NiMo6Se8 (R-3, No. 148) by DFT-PBEsol → formation energy -0.44 eV/atom
WHfO5 (I4mm, No. 107), at 3 GPa by HSE06@PBE → calculated band gap 3.32 eV